Calculated properties

[r2SCAN] rhombohedral Zr6CBi in R-3: mean atoms-in-molecules (AIM) charge on Zr = 0.64 e, mean atoms-in-molecules (AIM) charge on C = -2.37 e, mean atoms-in-molecules (AIM) charge on Bi = -1.47 e
[r2SCAN] LiMgInMo3O12 in P-1: m_h* (3° from b) = 9.2 m_0